Relaxed structures from a DFT study of a C vacancy near the interface of SiO2 on the polar faces of 4H-SiC (model 3)

They can include metastable forms and reference structures, such as a clean host or a free molecule. Learned potentials proposed many of the starting structures, and made any amorphous part.

A periodic cell (C90H8O62Si119, charge +3, net moment 1 μB), relaxed in r2SCAN:
279
Lattice="11.0972 0 0 -0.4268 11.089 0 -0.2774 0.1456 26.3739" pbc="T T T"
C 4.126 4.507 0.587
C 3.273 7.502 0.573
C 0.026 0.048 0.733
C 8.028 0.789 0.655
C 5.033 1.535 0.676
C 1.976 2.152 0.706
C 10.132 3.006 0.712
C 7.137 3.768 0.659
C 1.162 5.21 0.725
C 6.31 6.713 0.741
C 5.507 9.652 0.661
C 9.298 5.966 0.774
C 0.329 8.174 0.766
C 8.502 8.98 0.796
C 2.422 10.444 0.797
Si 3.732 2.771 1.216
Si 2.869 5.747 1.248
Si 9.748 1.264 1.264
Si 6.742 2.036 1.288
Si 0.705 3.505 1.335
Si 8.841 4.247 1.304
Si 5.853 4.987 1.283
Si -0.112 6.452 1.349
Si 8.023 7.205 1.321
Si 5.013 7.949 1.28
Si 4.209 10.896 1.267
Si 2.014 8.649 1.358
Si 10.209 9.436 1.391
Si 7.17 10.188 1.35
Si 1.578 0.535 1.627
C 3.718 2.764 3.147
C 9.727 1.276 3.19
C 6.725 2.024 3.184
C 0.749 3.494 3.216
C 8.855 4.237 3.202
C 5.858 4.982 3.179
C 2.883 5.735 3.165
C -0.097 6.46 3.235
C 8.015 7.216 3.214
C 5.008 7.945 3.184
C 2.036 8.678 3.241
C 7.163 10.165 3.228
C 4.166 10.895 3.183
C 10.173 9.426 3.27
C 1.608 0.544 3.406
Si 6.302 0.302 3.832
Si 8.434 2.511 3.825
Si 5.438 3.258 3.802
Si 2.461 4.006 3.812
Si 10.559 4.739 3.847
Si 7.574 5.476 3.821
Si 4.586 6.217 3.809
Si 1.608 6.945 3.85
Si 6.724 8.434 3.828
Si 3.745 9.175 3.838
Si 3.344 1.053 3.869
Si 0.3 1.795 3.902
Si 9.72 7.695 3.864
Si 0.758 9.884 3.937
Si 8.873 10.653 3.861
C 6.299 0.296 5.731
C 8.435 2.512 5.727
C 5.439 3.256 5.708
C 2.46 4.002 5.727
C 10.572 4.74 5.745
C 7.577 5.476 5.723
C 4.587 6.218 5.716
C 6.725 8.43 5.732
C 3.739 9.177 5.743
C 3.325 1.049 5.761
C 0.318 1.79 5.782
C 1.609 6.955 5.753
C 9.719 7.695 5.76
C 0.759 9.902 5.817
C 8.869 10.648 5.758
Si 6.722 2.023 6.339
Si 8.861 4.242 6.348
Si 5.868 4.981 6.333
Si 2.888 5.723 6.341
Si 5.019 7.939 6.328
Si 1.61 0.559 6.398
Si 9.709 1.286 6.378
Si 3.742 2.775 6.358
Si 0.754 3.516 6.379
Si -0.101 6.465 6.376
Si 8.008 7.198 6.356
Si 2.042 8.672 6.378
Si 10.138 9.414 6.405
Si 7.156 10.153 6.359
Si 4.171 10.902 6.368
C 6.718 2.019 8.227
C 3.73 2.777 8.248
C 8.869 4.248 8.235
C 5.86 4.984 8.228
C 8.013 7.202 8.247
C 5.027 7.941 8.25
C 1.603 0.555 8.298
C 9.714 1.281 8.258
C 0.761 3.517 8.275
C 2.882 5.725 8.275
C -0.093 6.475 8.277
C 2.035 8.678 8.312
C 10.145 9.418 8.302
C 7.156 10.142 8.254
C 4.159 10.897 8.259
Si 7.155 3.75 8.832
Si 3.326 7.447 8.758
Si 10.983 0.059 8.93
Si 8.005 0.785 8.861
Si 5.003 1.544 8.868
Si 2.037 2.285 8.917
Si 10.141 3.004 8.875
Si 4.16 4.484 8.879
Si 1.168 5.24 8.908
Si 9.293 5.976 8.879
Si 6.316 6.701 8.852
Si 0.317 8.191 8.939
Si 8.44 8.915 8.916
Si 5.447 9.675 8.87
Si 2.458 10.417 8.91
C 7.988 0.767 10.736
C 7.151 3.755 10.698
C 6.292 6.708 10.733
C 10.972 0.065 10.845
C 4.984 1.542 10.756
C 2.038 2.289 10.831
C 10.139 2.996 10.757
C 4.14 4.505 10.779
C 1.171 5.26 10.814
C 9.305 5.983 10.769
C 8.447 8.901 10.835
C 5.416 9.649 10.756
C 2.455 10.402 10.809
C 0.338 8.197 10.864
Si 6.714 2.023 11.296
Si 8.867 4.244 11.322
Si 5.876 4.976 11.325
Si 9.651 1.294 11.44
Si 0.721 3.502 11.431
Si 5.077 7.938 11.407
Si 7.152 10.141 11.399
Si 4.165 10.906 11.409
Si 1.579 0.571 11.46
Si 3.746 2.768 11.493
Si -0.111 6.475 11.493
Si 8.02 7.163 11.453
Si 10.129 9.452 11.537
Si 2.832 5.573 11.553
Si 1.943 8.796 11.568
C 6.7 2.002 13.102
C 8.887 4.256 13.14
C 5.843 4.989 13.132
C 4.981 7.879 13.247
C 1.589 0.595 13.334
C 0.691 3.522 13.302
C 7.118 10.111 13.264
C 4.175 10.891 13.28
C 9.594 1.301 13.361
C 2.85 5.682 13.441
C -0.083 6.489 13.4
C 8.006 7.113 13.369
C 2.065 8.723 13.437
C 3.777 2.786 13.46
C 10.137 9.463 13.489
Si 6.31 0.341 13.792
Si 3.345 1.028 13.942
Si 0.215 1.8 13.867
Si 8.267 2.657 13.879
Si 5.639 3.302 13.914
Si 10.486 4.757 13.914
Si 7.523 5.264 13.904
Si 4.624 6.132 13.883
Si 6.725 8.359 13.851
Si 9.692 7.687 14.04
Si 3.838 9.18 13.979
Si 8.755 10.665 14.018
Si 2.363 3.892 14.074
Si 1.623 6.997 14.061
Si 0.772 10.016 14.101
C 7.149 3.732 15.125
O 6.435 0.557 15.399
O 0.07 1.873 15.472
O 10.165 4.815 15.528
O 4.828 5.94 15.482
H 9.673 7.656 15.52
O 6.646 8.234 15.463
O 3.409 0.842 15.554
O 4.198 9.149 15.594
O 8.433 10.661 15.64
O 2.031 3.631 15.69
O 1.788 7.214 15.674
O 1.005 10.244 15.728
H 7.155 3.726 16.211
Si 5.512 8.741 16.515
Si 7.092 11.1 16.478
Si 2.394 0.167 16.628
Si 0.988 2.647 16.556
Si 10.475 4.888 17.123
Si 4.682 6.031 17.094
Si 1.85 6.756 17.242
O 6.276 9.941 17.282
O 1.687 1.444 17.353
O 7.91 1.198 17.469
O -0.018 3.44 17.532
O 3.143 5.837 17.478
O 0.551 5.897 17.454
O 5.158 7.53 17.513
O 5.503 4.857 17.801
O 2.729 10.525 17.824
O 9.292 5.501 18.037
O 1.83 7.848 18.423
Si 7.606 1.669 18.97
O 7.04 3.179 18.995
Si 5.727 4.096 19.216
O 10.507 7.647 19.419
Si 2.588 10.528 19.447
Si 9.616 6.276 19.461
O 4.47 3.166 19.632
O 6.542 0.675 19.695
Si 0.904 8.22 19.723
O 9.007 1.62 19.78
O 1.159 9.828 19.839
O 3.84 9.611 19.926
O 8.176 6.689 20.039
O 3.072 0.935 20.071
O 10.423 5.168 20.347
O 5.987 5.211 20.35
O 5.868 7.862 20.516
Si 3.858 2.175 20.771
Si 6.766 6.552 20.802
Si 4.78 8.933 21.054
O 1.355 7.613 21.167
Si 6.291 0.594 21.309
Si 9.063 1.697 21.386
O 5.043 1.543 21.682
O 2.931 3.042 21.768
O 9.416 3.191 21.845
Si 10.36 4.496 21.815
O 5.588 10.154 21.77
O 10.147 0.667 21.997
O 7.624 1.218 21.993
O 2.808 5.697 22.099
O 3.81 8.137 22.068
Si 2.468 7.272 22.288
O 0.697 4.144 22.448
O 7.096 6.393 22.388
Si 2.298 4.251 22.615
O 9.652 5.578 22.768
O 8.724 9.637 23.241
Si 8.265 6.004 23.42
Si 9.494 11.05 23.416
O 2.01 7.59 23.86
O -0.128 10.987 24.106
O 2.701 4.192 24.212
O 8.671 7.279 24.318
Si 8.053 8.737 24.404
O 9.057 0.824 24.474
O 7.791 4.919 24.502
O 6.446 8.616 24.524
O 5.287 4.132 24.598
O 7.16 2.434 24.653
O 3.944 9.134 24.689
O 5.964 11.111 24.655
O 4.097 6.417 24.76
Si 3.173 7.735 25.019
Si 3.924 4.829 25.078
Si 7.604 0.993 25.164
Si 6.771 3.884 25.169
Si 5.383 9.683 25.166
Si 0.774 0.382 25.545
O 1.401 1.95 25.715
O 8.542 9.44 25.78
O 1.776 10.632 25.796
H 4.766 1.663 25.951
H 9.882 3.181 25.987
H 0.828 5.346 25.999
H 6.052 6.86 26.02
H 0.042 8.324 26.041
H 9.049 6.131 26.058

A periodic cell (C90H8O62Si119, charge +4), relaxed in r2SCAN:
279
Lattice="11.0972 0 0 -0.4268 11.089 0 -0.2774 0.1456 26.3739" pbc="T T T"
C 8.026 0.79 0.649
C 4.126 4.511 0.582
C 3.274 7.508 0.567
C 0.026 0.046 0.726
C 5.032 1.539 0.669
C 1.982 2.138 0.688
C 10.135 3.005 0.706
C 7.137 3.769 0.654
C 1.165 5.209 0.717
C 6.308 6.715 0.735
C 5.508 9.654 0.655
C 9.298 5.967 0.766
C 0.329 8.173 0.759
C 8.503 8.978 0.779
C 2.426 10.45 0.78
Si 3.733 2.781 1.216
Si 2.869 5.754 1.25
Si 9.74 1.266 1.264
Si 6.741 2.041 1.286
Si 0.696 3.517 1.339
Si 8.835 4.252 1.302
Si 5.85 4.991 1.281
Si -0.118 6.456 1.349
Si 8.016 7.207 1.319
Si 5.009 7.954 1.279
Si 7.165 10.194 1.347
Si 4.209 10.903 1.268
Si 2.008 8.65 1.361
Si 10.204 9.437 1.391
Si 1.564 0.536 1.629
C 3.718 2.765 3.142
C 9.729 1.275 3.186
C 6.726 2.023 3.18
C 0.753 3.492 3.212
C 8.858 4.236 3.197
C 5.859 4.983 3.176
C 2.884 5.738 3.162
C -0.095 6.46 3.231
C 8.017 7.216 3.208
C 5.01 7.946 3.181
C 2.037 8.681 3.238
C 7.167 10.163 3.223
C 4.168 10.896 3.181
C 10.175 9.425 3.266
C 1.61 0.543 3.402
Si 6.301 0.303 3.834
Si 8.431 2.513 3.827
Si 5.439 3.261 3.804
Si 2.463 4.01 3.818
Si 7.572 5.478 3.824
Si 4.586 6.22 3.813
Si 6.722 8.435 3.831
Si 3.747 9.176 3.841
Si 3.346 1.055 3.871
Si 0.297 1.796 3.907
Si 10.556 4.743 3.852
Si 1.608 6.947 3.855
Si 9.717 7.696 3.867
Si 0.757 9.884 3.943
Si 8.87 10.653 3.865
C 6.301 0.294 5.728
C 8.436 2.512 5.724
C 5.44 3.256 5.704
C 2.462 4.004 5.726
C 10.574 4.74 5.742
C 7.578 5.476 5.72
C 4.588 6.218 5.715
C 6.726 8.429 5.73
C 3.74 9.177 5.742
C 3.327 1.049 5.759
C 0.32 1.79 5.781
C 1.611 6.956 5.752
C 9.72 7.695 5.758
C 0.76 9.902 5.817
C 8.87 10.647 5.756
Si 6.724 2.021 6.343
Si 5.869 4.98 6.338
Si 5.02 7.939 6.337
Si 1.612 0.558 6.404
Si 9.711 1.285 6.383
Si 3.744 2.774 6.363
Si 0.757 3.516 6.384
Si 8.863 4.242 6.352
Si 2.892 5.725 6.351
Si -0.097 6.466 6.382
Si 8.01 7.198 6.361
Si 2.046 8.671 6.389
Si 10.141 9.414 6.412
Si 7.158 10.151 6.364
Si 4.173 10.901 6.372
C 6.718 2.019 8.225
C 3.731 2.776 8.247
C 8.871 4.248 8.233
C 5.861 4.984 8.227
C 8.015 7.202 8.246
C 1.603 0.556 8.298
C 9.715 1.28 8.257
C 0.762 3.518 8.274
C 2.884 5.727 8.276
C -0.091 6.475 8.276
C 5.027 7.94 8.25
C 2.037 8.678 8.313
C 10.146 9.418 8.302
C 7.158 10.141 8.253
C 4.16 10.896 8.257
Si 7.156 3.749 8.834
Si 3.329 7.447 8.788
Si 10.985 0.059 8.936
Si 8.006 0.784 8.865
Si 5.004 1.542 8.871
Si 2.039 2.284 8.922
Si 10.143 3.004 8.879
Si 4.16 4.484 8.883
Si 1.171 5.24 8.912
Si 9.295 5.976 8.883
Si 6.318 6.701 8.856
Si 0.32 8.191 8.944
Si 8.442 8.914 8.921
Si 5.448 9.674 8.873
Si 2.459 10.416 8.914
C 7.99 0.766 10.736
C 7.152 3.753 10.696
C 6.295 6.707 10.733
C 10.973 0.064 10.845
C 4.986 1.541 10.755
C 2.039 2.29 10.831
C 10.14 2.995 10.757
C 4.141 4.502 10.778
C 1.171 5.259 10.814
C 9.307 5.982 10.769
C 8.448 8.9 10.835
C 5.418 9.649 10.756
C 2.456 10.405 10.809
C 0.338 8.196 10.864
Si 6.715 2.023 11.299
Si 8.866 4.244 11.325
Si 5.877 4.975 11.327
Si 9.652 1.294 11.446
Si 0.721 3.501 11.436
Si 5.083 7.939 11.406
Si 7.153 10.14 11.403
Si 4.166 10.906 11.413
Si 1.579 0.573 11.465
Si 3.749 2.765 11.497
Si -0.11 6.474 11.499
Si 8.022 7.161 11.458
Si 10.128 9.451 11.543
Si 2.831 5.561 11.557
Si 1.937 8.805 11.571
C 6.701 2 13.103
C 8.887 4.253 13.139
C 5.844 4.987 13.133
C 4.98 7.876 13.244
C 1.589 0.595 13.336
C 0.691 3.52 13.303
C 7.119 10.109 13.265
C 4.176 10.89 13.28
C 9.595 1.299 13.364
C 2.85 5.68 13.438
C -0.082 6.487 13.403
C 8.008 7.111 13.37
C 2.066 8.723 13.433
C 3.778 2.784 13.459
C 10.137 9.462 13.491
Si 6.31 0.339 13.795
Si 3.346 1.027 13.946
Si 0.215 1.8 13.874
Si 8.266 2.656 13.883
Si 5.639 3.301 13.917
Si 10.485 4.755 13.918
Si 7.523 5.263 13.908
Si 4.624 6.129 13.886
Si 6.725 8.357 13.854
Si 9.693 7.686 14.046
Si 3.838 9.179 13.98
Si 8.755 10.663 14.024
Si 2.364 3.89 14.077
Si 1.625 6.998 14.062
Si 0.772 10.016 14.106
C 7.148 3.732 15.127
O 6.436 0.555 15.4
O 0.071 1.877 15.477
O 10.152 4.802 15.527
O 4.825 5.934 15.482
H 9.673 7.655 15.525
O 6.642 8.228 15.463
O 3.411 0.84 15.556
O 4.2 9.149 15.591
O 8.432 10.658 15.642
O 2.035 3.631 15.69
O 1.805 7.224 15.668
O 1.008 10.244 15.729
H 7.154 3.725 16.213
Si 5.51 8.738 16.518
Si 7.092 11.097 16.482
Si 2.397 0.167 16.632
Si 0.993 2.649 16.562
Si 10.472 4.889 17.122
Si 4.675 6.026 17.096
Si 1.849 6.76 17.238
O 6.276 9.937 17.283
O 1.691 1.444 17.356
O 0.536 5.918 17.422
O 7.907 1.198 17.469
O -0.006 3.45 17.537
O 3.135 5.831 17.475
O 5.15 7.526 17.512
O 5.497 4.854 17.802
O 2.732 10.523 17.826
O 9.289 5.493 18.04
O 1.829 7.847 18.422
Si 7.602 1.669 18.969
O 7.033 3.177 18.999
Si 5.72 4.094 19.217
O 10.503 7.645 19.416
Si 2.585 10.526 19.449
Si 9.613 6.274 19.46
O 4.462 3.166 19.634
O 6.545 0.669 19.698
Si 0.899 8.221 19.717
O 9.004 1.625 19.779
O 1.154 9.828 19.837
O 3.834 9.606 19.931
O 8.174 6.684 20.04
O 3.072 0.931 20.078
O 5.98 5.21 20.353
O 10.423 5.17 20.35
O 5.867 7.863 20.519
Si 3.859 2.171 20.773
Si 6.762 6.55 20.799
Si 4.777 8.931 21.055
O 1.35 7.615 21.164
Si 6.291 0.589 21.309
Si 9.058 1.703 21.383
O 5.048 1.545 21.684
O 2.935 3.035 21.777
O 9.402 3.197 21.85
Si 10.358 4.494 21.813
O 5.583 10.152 21.777
O 10.153 0.68 21.995
O 7.629 1.206 21.999
O 2.8 5.695 22.103
O 3.809 8.132 22.074
Si 2.463 7.271 22.278
O 0.691 4.131 22.45
O 7.096 6.392 22.387
Si 2.291 4.246 22.61
O 9.66 5.577 22.776
O 8.72 9.64 23.235
Si 8.268 6.005 23.412
Si 9.493 11.052 23.401
O 2.005 7.589 23.858
O -0.128 10.977 24.099
O 2.693 4.195 24.215
O 8.67 7.28 24.318
Si 8.051 8.736 24.392
O 9.066 0.818 24.481
O 7.792 4.93 24.507
O 6.444 8.619 24.526
O 7.17 2.44 24.65
O 5.284 4.127 24.598
O 3.938 9.143 24.69
O 5.963 11.118 24.654
O 4.103 6.421 24.762
Si 3.173 7.737 25.002
Si 3.921 4.832 25.065
Si 7.608 0.996 25.15
Si 6.772 3.889 25.157
Si 5.381 9.689 25.154
Si 0.769 0.373 25.532
O 1.413 1.942 25.717
O 8.543 9.435 25.775
O 1.786 10.648 25.792
H 4.765 1.667 25.943
H 9.887 3.182 25.981
H 0.832 5.344 25.992
H 9.047 6.135 26.049
H 6.05 6.862 26.013
H 0.041 8.324 26.034

A periodic cell (C90H8O62Si119, charge +2), relaxed in HSE06:
279
Lattice="11.0972 0 0 -0.4268 11.089 0 -0.2774 0.1456 26.3739" pbc="T T T"
C 4.121 4.496 0.612
C 3.276 7.486 0.596
C 8.035 0.79 0.68
C 5.031 1.528 0.709
C 10.131 3.015 0.74
C 7.135 3.766 0.685
C 5.509 9.648 0.689
C 0.041 0.057 0.759
C 1.958 2.184 0.756
C 1.155 5.222 0.754
C 9.297 5.97 0.8
C 6.313 6.711 0.771
C 0.335 8.175 0.801
C 8.513 8.98 0.822
C 2.413 10.415 0.842
Si 3.715 2.753 1.235
Si 9.774 1.265 1.276
Si 6.74 2.029 1.308
Si 0.728 3.499 1.34
Si 8.848 4.244 1.32
Si 5.848 4.981 1.3
Si 2.868 5.742 1.262
Si 8.03 7.207 1.348
Si 5.011 7.943 1.299
Si 4.189 10.887 1.281
Si -0.104 6.458 1.367
Si 2.032 8.66 1.371
Si 10.23 9.449 1.407
Si 7.177 10.185 1.366
Si 1.626 0.546 1.626
C 9.732 1.277 3.208
C 6.73 2.023 3.204
C 3.724 2.763 3.172
C 0.749 3.5 3.239
C 8.857 4.238 3.222
C 5.861 4.981 3.198
C 2.887 5.731 3.184
C 8.019 7.217 3.239
C 5.012 7.943 3.205
C 7.17 10.164 3.246
C 4.171 10.891 3.204
C -0.096 6.46 3.258
C 2.042 8.668 3.268
C 10.18 9.427 3.292
C 1.617 0.545 3.423
Si 6.305 0.3 3.84
Si 8.442 2.51 3.831
Si 5.439 3.256 3.811
Si 2.461 4.002 3.819
Si 7.578 5.475 3.829
Si 4.587 6.215 3.817
Si 6.728 8.434 3.837
Si 3.746 9.173 3.848
Si 3.348 1.051 3.88
Si 0.312 1.795 3.903
Si 10.566 4.737 3.855
Si 1.612 6.944 3.859
Si 9.728 7.698 3.873
Si 0.77 9.887 3.939
Si 8.883 10.655 3.868
C 6.305 0.295 5.742
C 8.441 2.512 5.738
C 5.446 3.256 5.72
C 2.465 4 5.739
C 7.581 5.476 5.735
C 4.592 6.217 5.728
C 6.73 8.43 5.743
C 3.333 1.048 5.775
C 0.324 1.79 5.792
C 10.576 4.74 5.758
C 1.614 6.952 5.767
C 9.724 7.696 5.773
C 3.745 9.177 5.757
C 0.765 9.903 5.827
C 8.874 10.648 5.769
Si 6.729 2.023 6.339
Si 8.867 4.242 6.347
Si 5.873 4.979 6.333
Si 2.892 5.72 6.339
Si 5.025 7.939 6.326
Si 1.615 0.559 6.396
Si 9.716 1.286 6.377
Si 3.748 2.775 6.359
Si 0.758 3.515 6.378
Si -0.097 6.463 6.377
Si 8.014 7.198 6.355
Si 2.046 8.671 6.375
Si 10.145 9.415 6.404
Si 7.163 10.153 6.359
Si 4.178 10.902 6.37
C 6.724 2.019 8.231
C 8.876 4.248 8.238
C 5.866 4.984 8.232
C 8.019 7.203 8.249
C 1.609 0.555 8.301
C 9.721 1.281 8.26
C 3.736 2.777 8.252
C 0.767 3.518 8.278
C 2.888 5.724 8.28
C -0.087 6.476 8.28
C 5.032 7.94 8.256
C 2.041 8.679 8.317
C 10.152 9.419 8.306
C 7.163 10.141 8.257
C 4.166 10.897 8.263
Si 3.33 7.446 8.726
Si 7.163 3.75 8.825
Si 6.323 6.7 8.847
Si 10.99 0.06 8.926
Si 8.013 0.785 8.855
Si 5.009 1.544 8.863
Si 2.044 2.285 8.913
Si 10.148 3.004 8.868
Si 4.167 4.484 8.875
Si 1.173 5.24 8.904
Si 9.3 5.976 8.873
Si 0.323 8.19 8.936
Si 8.447 8.915 8.912
Si 5.453 9.676 8.867
Si 2.466 10.418 8.906
C 7.997 0.766 10.73
C 7.16 3.755 10.691
C 6.298 6.709 10.727
C 10.98 0.066 10.841
C 4.991 1.543 10.751
C 2.047 2.292 10.828
C 10.148 2.996 10.751
C 4.145 4.507 10.774
C 1.18 5.263 10.81
C 9.314 5.985 10.763
C 8.456 8.9 10.831
C 5.422 9.647 10.754
C 2.464 10.402 10.806
C 0.348 8.197 10.861
Si 6.722 2.023 11.279
Si 8.876 4.245 11.307
Si 5.883 4.977 11.308
Si 1.588 0.572 11.448
Si 9.659 1.295 11.429
Si 0.73 3.506 11.418
Si 8.026 7.162 11.44
Si 5.08 7.936 11.396
Si 7.16 10.14 11.386
Si 4.173 10.908 11.399
Si 3.755 2.77 11.483
Si 2.842 5.582 11.543
Si -0.103 6.476 11.483
Si 10.138 9.452 11.526
Si 1.956 8.794 11.559
C 6.709 2.001 13.085
C 8.899 4.258 13.123
C 5.851 4.99 13.114
C 4.992 7.877 13.236
C 1.598 0.598 13.322
C 0.699 3.526 13.29
C 7.128 10.11 13.251
C 4.186 10.892 13.271
C 9.6 1.305 13.351
C 3.79 2.788 13.45
C 2.858 5.684 13.433
C -0.072 6.492 13.391
C 8.015 7.108 13.354
C 2.077 8.727 13.428
C 10.147 9.465 13.476
Si 6.323 0.342 13.777
Si 0.223 1.804 13.849
Si 6.735 8.356 13.831
Si 3.354 1.029 13.928
Si 8.274 2.66 13.856
Si 5.649 3.303 13.89
Si 10.494 4.761 13.902
Si 7.531 5.262 13.88
Si 4.633 6.13 13.869
Si 9.699 7.689 14.021
Si 3.852 9.179 13.966
Si 8.765 10.667 14.001
Si 2.373 3.894 14.055
Si 1.633 7.002 14.052
Si 0.783 10.019 14.086
C 7.156 3.734 15.096
O 6.456 0.56 15.382
O 6.67 8.228 15.441
O 3.415 0.839 15.54
O 0.078 1.882 15.453
O 10.169 4.822 15.516
O 4.841 5.931 15.465
H 9.674 7.662 15.5
O 4.225 9.143 15.576
O 8.447 10.664 15.622
O 2.04 3.632 15.668
O 1.797 7.226 15.664
O 1.011 10.253 15.712
H 7.16 3.728 16.181
Si 0.997 2.655 16.531
Si 5.538 8.732 16.49
Si 7.109 11.098 16.46
Si 2.396 0.174 16.612
Si 10.489 4.897 17.109
Si 4.697 6.028 17.075
Si 1.86 6.769 17.231
O 1.693 1.454 17.329
O 6.297 9.933 17.255
O 0.568 5.9 17.427
O 7.919 1.185 17.464
O -0.004 3.449 17.509
O 3.158 5.859 17.46
O 5.19 7.521 17.486
O 5.499 4.845 17.784
O 2.719 10.535 17.816
O 9.318 5.507 18.036
O 1.831 7.844 18.424
Si 7.613 1.659 18.964
O 7.042 3.167 18.973
Si 5.735 4.089 19.201
O 10.521 7.646 19.423
Si 2.589 10.534 19.441
Si 9.623 6.282 19.465
O 4.479 3.168 19.626
O 6.54 0.675 19.682
Si 0.916 8.219 19.731
O 9.007 1.598 19.776
O 1.165 9.828 19.832
O 3.84 9.617 19.918
O 8.177 6.706 20.013
O 3.07 0.943 20.058
O 6.008 5.213 20.319
O 10.41 5.179 20.364
O 5.867 7.857 20.513
Si 3.856 2.181 20.764
Si 6.776 6.553 20.791
Si 4.781 8.934 21.045
O 1.368 7.626 21.175
Si 6.29 0.597 21.295
Si 9.067 1.677 21.385
O 5.036 1.536 21.664
O 5.595 10.156 21.745
O 2.939 3.057 21.753
O 9.441 3.169 21.818
Si 10.364 4.485 21.823
O 10.128 0.641 22.009
O 7.613 1.235 21.972
O 2.804 5.706 22.101
O 3.812 8.144 22.055
Si 2.476 7.28 22.305
O 0.708 4.146 22.434
O 7.113 6.372 22.365
Si 2.306 4.258 22.622
O 9.641 5.535 22.792
O 8.767 9.626 23.281
Si 8.255 5.987 23.43
Si 9.51 11.053 23.453
O 2.029 7.596 23.869
O -0.119 11.039 24.128
O 2.711 4.191 24.207
O 8.667 7.266 24.309
Si 8.077 8.733 24.436
O 9.031 0.815 24.478
O 7.758 4.919 24.509
O 6.471 8.629 24.55
O 5.276 4.117 24.628
O 7.155 2.432 24.68
O 3.973 9.107 24.705
O 5.957 11.11 24.689
O 4.087 6.401 24.779
Si 3.917 4.818 25.108
Si 3.179 7.728 25.052
Si 7.597 0.991 25.195
Si 6.759 3.877 25.2
Si 5.394 9.676 25.202
Si 0.828 0.401 25.572
O 1.368 1.97 25.735
O 8.565 9.408 25.816
O 1.747 10.559 25.812
H 4.761 1.655 25.985
H 9.889 3.183 26.016
H 0.823 5.358 26.03
H 6.055 6.861 26.05
H 9.048 6.136 26.084
H 0.056 8.332 26.078
